Calculations on AgInSe2 (R-3m) with PBEsol yield an E_f of -0.3 eV per atom. In experiments on AgInSe2 (I-42d), the formation enthalpy is -241.8 kJ/mol, or -0.6265 eV/atom.

Calculations on pyrite-type GeO₂ with PBEsol yield an E_f of -1.6 eV per atom. When GeO2 (phase not stated) is measured, the formation enthalpy is -536.8 kJ/mol (298 K).

Calculations on MgCd₄TeS₄ (Imm2) with r2SCAN+D3(BJ) (remark: doubtful: it includes the strain energy of another functional's geometry) yield an E_f of -0.9 eV per atom.

With HSE06, we obtain for SrGe₄O₉ (C2) an E_f of -2.0 eV per atom.

Calculations on In₄AlP₅ (I4̄m2) with PET-OMat-S (machine-learned potential) yield an E_f of -0.3 eV per atom.

With PET-OMat-S (machine-learned potential), we obtain for Sc3Ti3W2Zn4 (I4/mmm) an E_f of -0.1 eV per atom.

With MS2, we obtain for CsRbCaCl4 (I4mm) an E_f of -2.3 eV per atom.

With PET-OMat-S (machine-learned potential), we obtain for Ta₂WNb₂ (I4mm) an E_f of 0.0 eV per atom.

With WC, we obtain for BeO (F4̄3m) an E_f of -2.8 eV per atom. In experiments on BeO (wurtzite, P63mc), the formation enthalpy is -609.6 kJ/mol (298 K).

Calculations on Al4SbP3 (P21) with r2SCAN yield an E_f of -0.4 eV per atom.

With r2SCAN, we obtain for MoPdSe₄ (P2₁/c) an E_f of -0.3 eV per atom.

With r2SCAN, we obtain for K₂CaCdBiSb (I2₁2₁2₁) an E_f of -0.7 eV per atom.

Calculations on InAl₂ (C2/m) with vdW-DF-cx yield an E_f of 0.1 eV per atom.

With HSE06, we obtain for TiVN (P4/nmm) an E_f of -1.3 eV per atom.

With revTPSS, we obtain for Sn₂Pb₃Si₃ (R3m) (remark: doubtful: it includes the strain energy of another functional's geometry) an E_f of 0.3 eV per atom.

With r2SCAN-L, we obtain for VMo₂B₂ (P4/mbm) an E_f of -0.6 eV per atom.

With r2SCAN, we obtain for CaIrAl₄Si₂ (P4/mmm) an E_f of -0.6 eV per atom.

With vdW-DF-cx, we obtain for Mg2RuAl (P63/mmc) (remark: doubtful: it includes the strain energy of another functional's geometry) an E_f of -0.2 eV per atom.

With r2SCAN, we obtain for Y₆Pt₃AlGa₂ (C2) an E_f of -1.0 eV per atom.

Calculations on In₂BAs₂Sb (Imm2) with PBEsol yield an E_f of 0.0 eV per atom.

Calculations on HgMg2SSe2 (P3m1) with RPA@r2SCAN yield an E_f of -1.1 eV per atom.

With r2SCAN, we obtain for Ba₃Tl₂O₆ (I4/mmm) an E_f of -1.9 eV per atom.

Calculations on LiMnCl₆ (C2/m) with rVV10 yield an E_f of -1.1 eV per atom.

With HSE06, we obtain for RbIn₂ (Imma) an E_f of -0.1 eV per atom.